* low-density a-InGaZnO4 (ρ = 5.24 g/cm³), In atom (bonded to 5 O; 3.07 Å from the defect) at interstitial H (charge -1; as a hydroxyl; nearest metals Ga at 2.4 Å, Zn at 2.5 Å, Ga at 2.6 Å, Zn at 2.6 Å and Zn at 3.0 Å): r²SCAN (remark: not checked against measurements; a learned potential made the glass; metals trap two of the electrons, and in HSE06 such forms are almost never as stable as charge +1; includes a lasting rearrangement of the glass; without the cell's charged background, about 0.2 eV higher per unit of positive charge; with the core hole its sign may differ) initial-state indium 1s core-electron binding energy minus its mean value in the film without defects -0.23 eV, In 1s binding energy shift without final-state effects, relative to the same atom in the absence of the defect 0.13 eV